DFT results

Crystal & Functional & Remark & Nearest-neighbor Ru distance at the lowest-energy site [Å] & Adatom height at the lowest-energy site, relative to the outermost atom of the clean surface [Å] & net Bader charge at the lowest-energy adsorption site [e] & Absolute Hirshfeld spin moment of the adatom at its most stable site [Bohr magnetons] \\
\hline
single Cu adatom on the Ru(0001) surface alloy with 25 at.% Sn in the outermost layer & DFT-PBEsol & the added element's arrangement is assumed & 2.51 & 1.42 & 0.02 & 0.00 \\